Computed values

compound; space group; case; theory; remark; result
gaseous Si(SiH3)F⁺; -; doublet, cation of: fluoro(silyl)silicon; ωB97X-D3(BJ); -; "Si–Si separation 2.490 Å; r(Si-F) (center to ligand) 1.564 Å; F-Si-Si angle (at the central atom) 107 degrees"
dissociation of IrF3(NH2)⁻ into IrF2(NH2)⁻ and F in the gas phase; -; -; ωB97M-V//ωB97X-D3(BJ); not checked against measurements; ΔE_diss(0 K) 4.91 eV
interstitial O in amorphous InGaZnO4 of low density (5.24 g/cm³); -; at a site where it rests at charge 0 as a peroxide ion, with O bonded to Ga at 1.86 Å, In at 2.18 Å, and O bonded to Zn at 2.02 Å, In at 2.18 Å, Fermi level at the conduction band minimum, against ½O2; DFT (r2SCAN); "a learned potential made the glass; not checked against measurements, and a related check on crystals missed; a single hole may be bound too weakly; one site in one model"; ΔE_f (charge -1) 0.14 eV
HfCl4 adsorbed on Si(100)-(2×1), with one OH and one H on each dimer, and every OH on the same side of the row; -; coverage 0.85 per nm², intact; HSE06-D3//r2SCAN+rVV10; not checked against measurements; adsorbate binding energy E_b (more negative = stronger binding) -1.36 eV
an adlayer of atomic N on Al-terminated D023-ZrAl3(110); -; 1.47 nm² cell; rev-vdW-DF2; not checked against measurements; "adlayer formation energy per adsorbate at 0.7/nm², with gas-phase N2 as the reference state -1.40 eV; adlayer formation energy per adsorbate at 2.0/nm², with gas-phase N2 as the reference state -1.34 eV"
(CH3)2NNH2 adsorbed on Ru(0001); -; -; RPBE//rev-vdW-DF2; the same calculation in rev-vdW-DF2 missed its lab check; "adsorption energy ΔE_ads (exothermic negative) -0.49 eV; formation energy taking CH4(g), NH3(g) and H2(g) as reference states 3.42 eV"
hexagonal Cu3Sn intermetallic; P6_3/mmc; -; RPBE; -; "unit-cell edge length a 5.6582 Å; lattice constant c 4.3652 Å"
uncovered (110) face of molybdenum; -; "C atom (bonded to H and 2 C, and to Mo of the surface; C-C 1.43 to 1.45 Å, C-surface Mo 2.53 Å; one of 3 alike) of intact adsorbed benzaldehyde, coverage 0.89 per nm²"; r2SCAN ΔSCF on r2SCAN+rVV10 geometries; its lab check passed, but had no case like this; C 1s core-level binding energy relative to E_F (calibrated against one experimental peak) 284.63 eV
unsupported (110) nanosheet comprising 8 cationic layers of c-ZrO2 (Fm-3m); -; with 2 H2O taken up on each face per 36 Å² cell; r2SCAN+rVV10; "not checked against measurements; the film left that phase as it relaxed, and what it became depends on the search"; "d_1,2 (cation layers numbered from the surface, mean of both surfaces) 1.530 Å; d_2,3 (cation layers numbered from the surface, mean of both surfaces) 2.099 Å; d_3,4 (cation layers numbered from the surface, mean of both surfaces) 1.613 Å; d_4,5 (cation layers numbered from the surface, mean of both surfaces) 2.063 Å"
bare germanium (001) surface with a 2×1 reconstruction; -; "band of the twist of SiH2 bonded to Ge and Si (mixed with the rock of SiH3 bonded to Si; wag of SiH2 bonded to Ge and Si; one mode per cell) at the reacting site after the step Si2H6(g) → Si2H5* + H* (at neighbouring atoms of two dimers in one row (bare Ge and bare Ge)), 2.6 nm² cell"; DFT (PBEsol); the product may have lower forms; harmonic frequency 632 1/cm
surface reaction HF(ads) → F(ads) + H(ads) on Cu(111); -; -; harmonic transition-state theory on RPBE//rev-vdW-DF2; -; "log10 of the forward rate constant in s⁻¹ at 200 °C 1.6; log10 of the forward rate constant in s⁻¹ at 300 °C 3.3; log10 of the forward rate constant in s⁻¹ at 400 °C 4.5; log10 of the backward rate constant in site⁻¹ s⁻¹ at 300 °C and unit coverages 5.9; log10 of the reaction probability per gas-surface collision at 300 °C -9.9"
aminated (001)-oriented monoclinic HfO2 with surface densities of 3.8 nm⁻² for bridging NH2 and 3.8 nm⁻² for bridging OH; -; "surface N atom (bonded to 2 H and 2 Hf; level with the surface's top heavy atom; one of 4 alike)"; PBEsol ΔSCF on r2SCAN+rVV10 geometries; "its lab check passed, but had no case like this; the surface is metastable, as it has a lower form"; N 1s photoelectron peak position on a vacuum-referenced binding-energy scale calibrated with one experimental line 402.22 eV
orthorhombic GeAsSe; Pnna; interstitial oxygen atom (O_i), with the pure elements as reservoirs; hybrid DFT (HSE06); "a lower state may be missing; not checked against measurements"; "defect formation enthalpy with the Fermi energy at midgap -0.63 eV; most stable charge state with the Fermi level at midgap 0.00 e; formation energy at the VBM for charge state 0 -0.63 eV; formation energy at the VBM for charge state -2 3.49 eV"
OH-terminated amorphous SiO2 (4.1 OH nm⁻²); -; "reaction [C4H9O3P]H* + MoCl5 → [C4H9O3P]MoCl4* + HCl at a full inhibitor layer of butylphosphonic acid (bound by BuPO3H2 + OH* → PC4H10O3* + H2O; 3.4 per nm²), 1.45 nm² cell"; HSE06-D3(BJ)//r2SCAN+rVV10; "not checked against measurements; a chelated product may be lower; one patch of a glass that a learned potential made; the slab has a lower form"; "energy of the adsorbed products relative to the separated reactants -0.77 eV; energy of the separated products relative to the separated reactants -0.10 eV"
InP (F-43m) at a substitutional O doping level of 3.1×10²⁰ cm⁻³ (P-site dopant fraction x = 1.56%); -; periodic array of neutral dopants, at the undoped r2SCAN+rVV10 lattice; DFT (r2SCAN); not checked against measurements; "average linear lattice expansion if the cell were free to relax -0.177 %; lattice strain Δa/a_0 normalised by the number of dopant atoms per unit volume -5.77 Å³; calculated energy gap change attributable purely to doping-induced lattice strain 0.031 eV"
an extra N atom in amorphous MoN; -; in one cell, at the highest saddle of the easiest endless path, with nearby atoms Mo 1.86, Mo 2.03, Mo 2.26 Å away, without zero-point energy; PBEsol on rescaled r2SCAN geometries; "not checked against measurements; the glass itself settled at a saddle, which makes this unsure; one hop may have a higher saddle; the chain of hops may not join up in DFT; exchange with the host's own atoms wasn't searched, and may be easier; for H in metallic glasses such barriers are mostly above the measured ones; a learned potential made the glass"; E_a for permeation from N2(g) per atom 1.69 eV
solid Zr(C5Me5)(BH4)3; -; molecular crystal, space group P-1, 2 formula units per primitive cell; r2SCAN-D4//rev-vdW-DF2; the same calculation in rev-vdW-DF2 missed its lab check on differences between like compounds; "static-lattice sublimation energy 88.9 kJ mol⁻¹; molar enthalpy of sublimation at T = 298 K, taken as the electronic sublimation energy minus 2RT 83.9 kJ mol⁻¹; D4 dispersion correction to the static sublimation energy 55.9 kJ mol⁻¹"
the gas-phase dissociative electron attachment e⁻ + PbH2 → PbH⁻ + H; -; -; PBE0-D3(BJ)//ωB97X-D3(BJ); not checked against measurements; thermodynamic energy threshold E_thr at 0 K 1.19 eV
tetragonal TiAl3 intermetallic; I4/mmm; migration of the boron interstitial; RPBE on rescaled r2SCAN geometries; not checked against measurements; "migration energy for three-dimensional diffusion excluding zero-point energy 1.85 eV; E_m for 3D diffusion (incl. r2SCAN ZPE) 1.79 eV"
gas-phase dissociation SbH2(NMe2)⁺ → SbH(NMe2)⁺ + H; -; -; ωB97M-V//ωB97X-D3(BJ); not checked against measurements; ΔE_diss(0 K) 1.85 eV
hexagonal Y5Si3H; P6_3/mcm; r2SCAN structure; HSE06 + Boltzmann transport with a constant mean free path; "not checked against measurements; a lower, magnetic state may exist"; "orbital magnetoresistance with the field perpendicular to the current (three-axis average, field × mean free path = 100 T nm) 2.7 %; orbital magnetoresistance with the field perpendicular to the current (three-axis average, field × mean free path = 1000 T nm) 74 %; ordinary (orbital) longitudinal magnetoresistance averaged over three axes at a field–mean-free-path product of 100 T nm 0.76 %; ordinary (orbital) longitudinal magnetoresistance averaged over three axes at a field–mean-free-path product of 1000 T nm 17 %"
hydroxylated α-Al2O3(0001) (15.3 bridging OH/nm²); -; "C atom (bonded to 3 H and C; one of 2 alike) of intact adsorbed AlMe2(OiPr), coverage 0.73 per nm²"; r2SCAN on r2SCAN+rVV10 geometries; -; "Q_Bader of C (ground state) 0.01 e; q_Bader(C) with the core hole (hole charge included) -1.08 e; screening electrons gained by the adsorbate with the core hole (Bader count, which overstates charge transfer) 0.06"
4H-SiC; P6_3mc; substitutional titanium on the silicon site complexed with a silicon-site vacancy (Ti_Si–V_Si), 4H polytype, charge -3, spin 1/2, on the hexagonal site of Si and the quasi-cubic site of Si, about C1 symmetry, nucleus: Ti with 4 C at 1.85 to 2.19 Å, part of the defect, 4.32 Å from the atom with the most spin; hybrid DFT (HSE06); transition-metal guests' couplings missed their lab check; "⁴⁷Ti principal hyperfine coupling constant (smallest in magnitude) 0.15 MHz; principal titanium-47 hyperfine parameter of intermediate magnitude -0.27 MHz; largest-magnitude principal value of the ⁴⁷Ti hyperfine tensor 0.44 MHz; core correction A_1c to the isotropic ⁴⁷Ti HFCC 0.28 MHz"
an O vacancy with added H near the interface of amorphous Al2O3 on amorphous InGaZnO4; -; 1.2 Å into the amorphous Al2O3 from interface 1; DFT (r2SCAN); "one site in one model; shallow levels aren't counted; the passivant doesn't stay bonded at the defect; includes a wider rearrangement of the stack"; lowest-formation-energy charge state across the whole amorphous InGaZnO4 band gap 3 e
an isolated pair of neutral Ca and Os atoms; -; lowest electronic state found, relative to the separate atoms; scalar-relativistic PBE0; not checked against measurements; "interaction potential at an internuclear distance of 0.3 Å 8647.3 eV; interaction potential at an internuclear distance of 0.35 Å 5786.4 eV; interaction potential at an internuclear distance of 0.4 Å 3977.4 eV; interaction potential at an internuclear distance of 0.45 Å 2791.3 eV; interaction potential at an internuclear distance of 0.5 Å 2007.9 eV; interaction potential at an internuclear distance of 0.6 Å 1110.0 eV"
HfZrO4; Pc; Cu on Hf's site, net spin 1 μB at charge -2 and 0 μB at charge -3; hybrid DFT (HSE06); such values missed their lab check; "relaxation energy in charge state -2, from the equilibrium geometry of charge state -3 1.41 eV; S_HR in charge state -2, from the geometry of charge state -3 48; effective vibrational quantum ħΩ at charge -2 along the generalized coordinate Q between charge states -2 and -3 25 meV; relaxation energy in charge state -3, from the equilibrium geometry of charge state -2 1.06 eV; S_HR in charge state -3, from the geometry of charge state -2 44; effective vibrational quantum ħΩ at charge -3 along the generalized coordinate Q between charge states -2 and -3 19 meV"
substitutional Sn on an In site with added H near the amorphous Al2O3/amorphous In3GaZn2O8 interface; -; 6.6 Å into the amorphous In3GaZn2O8 from interface 1; hybrid DFT (HSE06); "one site in one model; not checked against measurements"; "energy required to remove the H atom to a free atom, with the Fermi level at the VBM of amorphous In3GaZn2O8 5.16 eV; binding energy with respect to atomic H (positive = exothermic binding) at E_F = E_V + E_g/2 of amorphous In3GaZn2O8 4.03 eV; binding energy of H relative to a free H atom (positive if bound), Fermi level at the CBM of amorphous In3GaZn2O8 2.90 eV"
layer of atomic F on the Si-terminated CoSi2(111) surface; -; 4.0 F atoms/nm²; r2SCAN+rVV10 on rescaled rev-vdW-DF2 geometries; "the same calculation in rev-vdW-DF2 missed its lab check on pure metals; the thin clean slab is slightly more stable with its upper planes slid"; mean adsorption energy per F atom (F taken from gaseous HF minus ½ H2, negative if exothermic) -1.32 eV
bare W(110); -; "reaction [C4H7O]* + Mo(NtBu)2(NMe2)2 → NMe2* + [C4H7O]Mo(NtBu)2(NMe2)* (Mo(NtBu)2(NMe2)2 = bis(tert-butylimido)bis(dimethylamido)molybdenum) at a full inhibitor layer of butanal (bound by butanal → C4H7O* + ½ H2; 4.0 per nm²), less one molecule per cell,, 1.48 nm² cell, gas at 10 Pa"; transition-state theory on optB88-vdW//r2SCAN+rVV10; "not checked against measurements; an unconfirmed saddle; its electronic state is in doubt; the product can fall back, so it assumes a further step that takes 1 s; with estimated vibrations"; "log10(r_net / s⁻¹) per site at 150 °C, competing reactions neglected -17.1; log10(r_net / s⁻¹) per site at 250 °C, competing reactions neglected -15.3; log10(r_net / s⁻¹) per site at 350 °C, competing reactions neglected -15.6"
SiO2 on Si(111); -; Si dangling bond (backed by three Si, a centre of the Pb family) near the interface, 1.1 Å into the Si from interface 1; hybrid DFT (HSE06); "one site in one model; this method failed its lab check"; "E − E_v of Si for the vertical -1 → 0 transition 0.63 eV; reorganisation energy released in charge state 0 after vertical charge transition from -1 0.44 eV; ΔQ (0/-1) 3.0 amu^½ Å"
gas-phase reaction Fe(thd)3 → Fe(thd)2 + thd; -; thd: 2,2,6,6-tetramethyl-3,5-heptanedionato; a collision-limit estimate on ωB97M(2)//PBE0-D3(BJ); "not checked against measurements; a ground state's spin is unsure"; "upper bound on log10(k∞/s⁻¹) at 200 °C -5.2; upper bound on log10(k∞/s⁻¹) at 300 °C -0.4; upper bound on log10(k∞/s⁻¹) at 400 °C 2.9"
gas-phase dissociative ionization e⁻ + Si(iBu)F2 → SiF2⁺ + iBu + 2 e⁻; -; -; PBE0-D3(BJ)//ωB97X-D3(BJ); not checked against measurements; thermodynamic energy threshold E_thr at 0 K 12.40 eV